DFT results

optB88-vdW//rev-vdW-DF2 gives the reaction cyclo[CH2CH2CH2CH2CH2CH2]* → cyclo[CH2CH2CH2CH2CH2CH]* + H* on Si/Ti-terminated Ti5Si3(0001) (remark: not checked against measurements; the program warned about an electronic state) a surface reaction energy ΔE, each adsorbate in its own cell of -1.58 eV.
r2SCAN+rVV10//rev-vdW-DF2 gives AlI<sub>2</sub>* → AlI* + I* on D0₂₃-ZrAl<sub>3</sub>(110), Al-terminated (remark: this method puts whole depositions too far uphill) a surface reaction energy ΔE, each adsorbate in its own cell of -0.01 eV.